First-principles data

At the TM level, Au3Ag2Sn (R32) shows a volume of 18 Å³/atom.
At the AM05 level, TiPtSi (P63mc) shows a density of states within about 0.2 eV of the Fermi level of 0.338 states/eV per atom and an energy relative to the F-43m structure of -19.29 meV/atom.
According to optB86b-vdW, ordered Sc0.5Ga0.5N (R-3m) (uniaxially strained by +1.6% along [11-20]) has an energy relative to the unstrained cell of 2.150 meV/atom and a uniaxial stress, positive in tension of 4.136 GPa.
According to WC, MgSO4 (I-4) has an energy of formation of -2.0 eV/atom. Measurements on MgSO4 (Cmcm) find a formation enthalpy of -1284.9 kJ/mol (298 K).
At the DFT-r2SCAN level, AgHg2GaS4 (I-42m) shows a lattice constant a of 5.841 Å, a lattice constant c of 11.13 Å, a density of 6.186 g/cm³ and a mean distance to the nearest neighbour of 2.392 Å.
At the GW (G₀W₀@r²SCAN) level, MgCN2 (R-3m) (uniaxially strained by -0.5% along [0001]) shows a calculated smallest direct gap of 6.716 eV.
According to r²SCAN+D3(BJ), ordered Ag2Te0.5Se0.5 (P4mm) has a hole mass (harmonic mean over directions) of 0.340 m_e.
According to mBEEF, Hf3TaNi2 (Fmm2) has a density of states within about 0.2 eV of the Fermi level of 0.853 states/eV per atom.